r²SCAN ΔSCF on r²SCAN+rVV10 geometries gives a surface Ru atom (bonded to H, 6 Al and 4 Ru, and to C and Hf of the adsorbate; 0.2 Å above the adsorbate-free surface's top heavy atom) beside reacted HfCp(NMe2)3 (split into C11H22HfN3 (on Al and Ru) and H (on Ru)) on pristine RuAl(110) (coverage = 1.00/nm2) (remark: its lab check passed, but had no case like this; other products may be lower) a Ru 3d5/2 binding energy shift relative to the substrate peak of 0.73 eV, a Ru 3d5/2 XPS shift due to initial-state effects, measured from the substrate's own peak of 0.54 eV and a Ru 3d5/2 final-state shift vs. the substrate line of 0.19 eV.